Computed values

| crystal | symmetry | system | functional | lowest zone-centre optic mode frequency (negative when imaginary) [cm-1] |
|---|---|---|---|---|
| InGaAl2N4 | I-42m | (001) biaxial strain, ε = -1.2% | PET-OMat-S (machine-learned potential) | 173.5 |
| Sr$_3$InO | Pm-3m | - | hybrid DFT (HSE06) | 87.90 |